Calculated properties

FeTh₂Se₅ (space group C2/c, No. 15) was studied in DFT-r2SCAN, where its maximum local magnetic moment equals 3.40 μB, its net magnetization equals 0.00 T and its energy change from FM to the most stable non-FM ordering equals -63 meV per magnetic atom.